DFT results

- Ti2MoNi (P4/mmm), (110) face, d_slab = 6.6 Å: LDA work function 4.58 eV
- Y4PdAg2Ga (R-3m), (10-10) face, d_slab = 5.8 Å: GGA-PBEsol work function 3.31 eV
- Sr4Au2N (I4/mmm), (100) surface, 10.1 Å film: r²SCAN work function 2.41 eV
- La2Rh2Pd (P4/mbm), (101) face, d_slab = 3.4 Å: r2SCAN+SOC work function 2.54 eV
- YAu (Cmcm), (100) face, d_slab = 7.4 Å: HSE work function 3.20 eV
- Ca3Sc2HfAs6 (C2/m), (010) face, d_slab = 5.9 Å: GGA-PBEsol work function 4.01 eV
- CaSc4Ni5 (P4/mmm), (101) surface, 12.4 Å film: BEEF-vdW work function 3.66 eV
- LaCo2P2 (P4/nmm), (100) face, d_slab = 6.0 Å: r2SCAN+rVV10 (remark: doubtful) work function 3.74 eV